Calculated properties

Crystal & Symmetry & Case & Theory & Result \\
\hline
NaSr2OsS6 & Fm-3m & - & PW91 & density of states within about 0.2 eV of the Fermi level 0.892 states/eV per atom \\
AgSbSSe & R3m & on the lattice of AgAuSSe & DFT (PBE) & density of states within about 0.2 eV of the Fermi level 0.434 states/eV per atom; mean Fermi velocity 3.672 10⁵ m/s \\
hafnium zirconium vanadium silicide Hf$_{2}$ZrVSi$_{4}$ & Pmm2 & - & DFT (PBEsol) & density of states within about 0.2 eV of the Fermi level 0.516 states/eV per atom \\
NiCoGeSi & Pm & - & DFT (PBE) & density of states within about 0.2 eV of the Fermi level 0.360 states/eV per atom \\